| crystal | symmetry | system | theory | mean distance from Ti to its 7 nearest neighbours [Å] | mean distance from Zr to its 7 nearest neighbours [Å] |
|---|---|---|---|---|---|
| Ni2ZrTi | Pm | 1 + 1 superlattice | DFT-PBEsol | 2.596 | 2.625 |